DFT results

Crystal & System & Method & Remark & Result \\
\hline
clean c-TaN(100) with a distorted structure & surface Ta atom (bonded to 5 N and H, and to C of the adsorbate; 0.7 Å below the adsorbate-free surface's top heavy atom; one of 2 alike) beside intact adsorbed GaMe3, coverage 0.65 per nm² & r2SCAN ΔSCF on r2SCAN+rVV10 geometries & its lab check passed, but had no case like this; the thin slab distorts; the surface is metastable, as it has a lower form; the slab is probably too thin, so it may be 0.4 eV off; its calibration, in a metal, may not carry over & Ta 4f7/2 binding energy (referenced to the Fermi level, calibrated to one measured line) 23.96 eV \\
bare Ta(110) & surface Ta atom (bonded to H and 10 Ta; level with the adsorbate-free surface's top heavy atom) beside reacted AlMe2Cl (split into C2H5Al (on Ta), H (on Ta) and Cl (on Ta)), coverage 0.81 per nm² & RPBE ΔSCF on r2SCAN+rVV10 geometries & its lab check passed, but had no case like this; other products may be lower & Ta 4f7/2 binding energy (referenced to the Fermi level, calibrated to one measured line) 21.84 eV; EB(Ta 4f7/2) − EB(substrate Ta 4f7/2) 0.28 eV \\
clean Ge(100)-p(2×2) with buckled dimers & Ta atom (bonded to 5 Cl, and to Ge of the surface) of intact adsorbed TaCl5, coverage 0.78 per nm² & HSE06 ΔSCF on r2SCAN+rVV10 geometries & its lab check passed, but had no case like this; its calibration, in a metal, may not carry over; less sure, as electrons probably drifted into a level that the hole pulls down; less sure for a transition metal in a compound & BE(Ta 4f7/2) relative to E_vac of the surface prior to adsorption (single-line experimental calibration) 30.61 eV \\
am-Ta2O5 with a surface OH concentration of 4.7 per nm² & surface Ta atom (bonded to 5 O, and to Cl of the adsorbate; 1.9 Å below the adsorbate-free surface's top heavy atom) beside reacted SiH2Cl2 (split into ClH2Si (on O) and Cl (on Ta)), coverage 0.79 per nm² & PBEsol ΔSCF on r2SCAN+rVV10 geometries & its lab check passed, but had no case like this; one small patch, and a learned potential made the glass; the surface is metastable, as it has a lower form; its calibration, in a metal, may not carry over; other products may be lower; less sure for a transition metal in a compound & BE(Ta 4f7/2) relative to E_vac of the surface prior to adsorption (single-line experimental calibration) 30.32 eV \\